PBEsol predicts that cubic BaSrGe (#216) (with the lattice vectors of BaSrSi) (remark: doubtful: the gap is so narrow that the bands may be crossed or inverted) has a calculated band gap of 0.05 eV.